First-principles data

compound & symmetry & method & result \\
\hline
Mg & P63/mmc & r²SCAN & Re ε$_r$ at 633 nm wavelength -31; optical dielectric constant (imaginary part, 633 nm) 8.2 \\
orthorhombic BaBi$_2$O$_6$ & Fddd & r²SCAN & m$_e$* 0.49 m_0 \\
tetragonal CaRu$_4$B$_4$ & P4$_2$/nmc & r²SCAN & heat of formation -0.3 eV/atom \\
monoclinic MgVBr$_4$ & P2/m & r²SCAN+U+rVV10 & maximum integrated spin magnetization within an atomic sphere 2.58 μ_B \\
monoclinic Eu$_2$LuNbO$_6$ & P2$_1$/c & r²SCAN & heat of formation -3.4 eV/atom \\
LiAcPd2Ge2 & P-3m1 & r²SCAN & interband ε$_2$ at 3 eV 7.2; interband ε$_2$ at 5 eV 6.8 \\
orthorhombic Ba$_2$In$_2$Si$_3$O$_{10}$S & Pca2$_1$ & r²SCAN + spin-orbit coupling & spin-orbit-induced spin splitting in the valence band 5 meV; valence-band spin-splitting coefficient α 0.06 eV Å; magnitude of the conduction-band spin splitting 0.00 meV \\
orthorhombic Sr$_3$Mg$_5$Zn$_6$ & Immm & r²SCAN & number of electrons in occupied 3d states per Zn atom 10; occupied Zn 3d band center relative to the Fermi level -7.39 eV \\
tetragonal Sc$_2$PdPt$_3$Si$_4$ & P-4m2 & r²SCAN & volume per atom 16 Å^3/atom \\
rhombohedral NiTi$_3$Sb$_2$(PO$_4$)$_6$ & R3 & r²SCAN+U & magnetisation μ$_{0M}$ 0.098 T \\
orthorhombic CsGdMgTe$_3$ & Cmcm & r²SCAN+rVV10 & heat of formation -1.5 eV/atom \\
monoclinic Zr$_2$Ir$_2$Ga & C2/c & r²SCAN & volume per atom 18 Å^3/atom \\